Computed values

HSE06 ΔSCF on r2SCAN+rVV10 geometries run on pristine AlN(10-10), surface N atom (bonded to 4 Al, and to W of the adsorbate; 0.8 Å below the adsorbate-free surface's top heavy atom) beside reacted W(NtBu)2(NMe2)2 (split into C10H24N3W (on Al and N) and C2H6N (on Al)), adsorbed at an areal density of 0.59/nm² (remark: its lab check passed, but had no case like this; other products may be lower) finished: binding energy Eb of the nitrogen 1s level with respect to the vacuum level of the surface without adsorbates (calibrated to one measured line) = 401.50 eV, N 1s relative binding energy (substrate line set to zero) = 0.37 eV
r2SCAN+rVV10 run on SiO2 (amorphous, surface OH: 4.1 nm⁻²), band of the Si-O stretch of OH bonded to Si (mixed with the Si-O stretch of O bonded to Ru and Si; the higher in wavenumber of 2 such; one mode per cell) at the reacting site before the step O-H* + O-Ru(EtCp)* → (O)2Ru* + EtCpH (earlier: Ru(EtCp)(dmpd) binds at O-H and loses dmpd as Hdmpd; dmpd = 2,4-dimethylpentadienyl), A_cell = 1.5 nm² (remark: not checked against measurements; one small patch, and a learned potential made the glass) finished: IR intensity per cell with the field normal to the surface = 110 km/mol
r2SCAN-D4//ωB97X-D3(BJ) run on gas-phase dissociative ionization e⁻ + Ge(OH)(iPr-amd) → Ge(iPr-amd)⁺ + OH + 2 e⁻, iPr-amd: N,N'-diisopropylacetamidinato (remark: not checked against measurements) finished: thermochemical threshold at 0 K = 9.70 eV
PBEsol ΔSCF on r2SCAN+rVV10 geometries run on bare monoclinic ZrO2(001), surface Zr atom (bonded to 6 O, and to S of the adsorbate; 1.1 Å below the adsorbate-free surface's top heavy atom) beside reacted EtSH (split into C2H5S (on Zr) and H (on O)), coverage 0.93 per nm² (remark: its lab check passed, but had no case like this; the surface is metastable, as it has a lower form; other products may be lower; less sure for a transition metal in a compound) finished: Zr 3d5/2 relative binding energy (substrate line set to zero) = 0.12 eV
binary-encounter-Bethe (BEB) theory on G0W0 levels//ωB97X-D3(BJ) run on gaseous GeMe3(iPr), name: isopropyltrimethylgermane (remark: not checked against measurements) finished: electron-impact TICS at 70 eV = 22.7 Å², electron-impact TICS at 100 eV = 21.7 Å², electron-impact TICS at 200 eV = 16.8 Å², electron-impact TICS at 500 eV = 9.61 Å², electron-impact TICS at 1000 eV = 5.77 Å²
r2SCAN ΔSCF on r2SCAN+rVV10 geometries run on beta-Ga2O3 (010) (clean surface), surface Ga atom (bonded to 5 O, and to O of the adsorbate; 1.6 Å below the adsorbate-free surface's top heavy atom) beside intact adsorbed acetic acid, adsorbed at an areal density of 0.73/nm² (remark: its lab check passed, but had no case like this; the surface is metastable, as it has a lower form; at best metastable, as a reacted form is lower; a bond of the surface opens) finished: Ga 2p3/2 relative binding energy (substrate line set to zero) = 0.04 eV, Ga 2p3/2 initial-state shift vs. the substrate line = -0.03 eV, final-state contribution to the Ga 2p3/2 core-level shift relative to the substrate peak = 0.07 eV
DFT-HSE06 run on diamond cubic Si [No. 227], Au-Ga pair (Au_Si–Ga_Si), charge 0, spin 1, about C3v symmetry, nucleus: Si with 4 Si at 2.34 to 2.36 Å, 3.91 Å from the atom with the most spin, mean of 6 alike (remark: the ground state is unsure; the isotropic part lacks core polarization) finished: eigenvalue of A(²⁹Si) closest to zero = -1.90 MHz, ²⁹Si hyperfine parameter A2 (principal values ordered by magnitude) = -2.13 MHz, ²⁹Si principal hyperfine coupling constant of largest magnitude = -7.94 MHz
RPBE//r2SCAN+rVV10 run on (10-10)-oriented GaN with one Ga–NH2 bond per surface Ga and one N–H bond per surface N, etch step *Ga + *NH2 + HCl(g) + H2O(g) → *Ga-Cl + H2O(g) + NH3(g) (HCl turning NH2 into NH3, with H2O as the proton's relay), 0.99 nm² slab model (remark: not checked against measurements; a higher saddle may lie on the way; a lower path may exist; the saddle covers only a later part of the step; the saddle covers only part of the step) finished: activation energy of the reverse reaction starting from the adsorbed products = 1.16 eV
ωB97X-D3(BJ) run on gas-phase formation of MoH3Cl and BH2Cl from MoH2Cl2 and BH3 via ligand exchange finished: ΔS_rxn at 298 K and 1 bar = 6.0 J/(mol K), ΔZPVE from reactants to products = -0.1 kJ/mol
ωB97M-V//r2SCAN+rVV10 run on Ge(100)-(2×1):SH,H with one SH and one H per dimer and the SH groups aligned along one side of the row, reaction S-H* + AlMe3 → S-AlMe2* + CH4 (first ligand exchange), lateral cell area of 1.28 nm² (remark: r2SCAN+rVV10 missed its lab check on barriers) finished: activation barrier from the adsorbed state = 0.75 eV, relative energy of the transition state (zero = separated reactants) = -0.07 eV, reverse reaction barrier relative to the adsorbed product state = 2.12 eV, overall reaction barrier, maximum energy rise from any state to a subsequent state, including product desorption = 0.75 eV
transition-state theory on r2SCAN+rVV10 with PBEsol's prefactor run on single Cl adatom on the Mo(100) surface (remark: this method missed its lab check on barriers; the slab's magnetism may be an artefact; only a scale, as the barrier is under 3 kT) finished: single-path hopping rate in the most favorable direction at 400 °C = 2.4e+11 s⁻¹
DFT-r2SCAN run on rhombohedral perovskite LaAlO3, F-vacancy pair (F_O–Va_Al), lowest-energy structure taken separately for each charge (remark: rough, as the host's stress is far from linear; not checked against measurements) finished: relaxation volume for q = -2, EF at the VBM = 6.6 Å3, Ω_rel for q = -2 with EF at the conduction-band minimum = 8.5 Å3, rate of change of the formation energy with equibiaxial tensile strain in (001), charge -2, Fermi level at the top of the valence band = -129 meV/%, dE_f/dε for uniaxial stress ∥ [100] (ε > 0 in tension, q = -2, EF = E_VBM, min. over orientations) = -42 meV/%, formation energy change per unit tensile strain under [100] uniaxial stress, highest value over orientations, q = -2, EF at the valence band maximum = -19 meV/%
rev-vdW-DF2 run on bilayer of HfSSe (S-Hf-Se from the bottom) in AbC BcA stacking, bottom-up stacking notation, uppercase anions (remark: not checked against measurements) finished: vacuum-aligned VBM (upper-side vacuum) = -5.903 eV, CBM vs. vacuum (top surface) = -5.337 eV
DFT-HSE06 run on anatase (TiO2), Al-Y pair (Al_Ti–Y_Ti), charge -1, spin 1/2, about Cs symmetry, nucleus: O with 1 Al at 2.03 Å, 1 Ti at 2.16 Å and 1 Y at 2.34 Å, with the most spin (remark: this charge is never the stable one) finished: spin-up minus spin-down p occupation in the atom's PAW sphere = 0.710 electrons
HSE06 ΔSCF on r2SCAN+rVV10 geometries run on zinc-blende ZnS(110), with one H2S for each top Zn, a third of them split into SH and H, surface Zn atom (bonded to 3 S, and to O of the adsorbate; 2.2 Å below the adsorbate-free surface's top heavy atom) beside reacted O3 (split into HO2 (with H from the slab, on S) and HOS (with SH from the slab, on Zn)), coverage 0.82 per nm² (remark: its lab check passed, but had no case like this; the surface is metastable, as it has a lower form; its calibration, in a metal, may not carry over; other products may be lower) finished: binding energy Eb of the zinc 2p3/2 level with respect to the vacuum level of the surface without adsorbates (calibrated to one measured line) = 1027.02 eV
DFT-PBEsol run on Si diffusion along the symmetrical [1-10] tilt boundary (Σ = 3, (111) boundary plane) in face-centred cubic Rh (remark: the same calculation in r2SCAN missed its lab check) finished: ΔE_sub of Si relative to the most stable Si state there = 0.00 eV, excess energy of the Si_Rh–V_Rh defect complex over the most favorable Si state there = 1.74 eV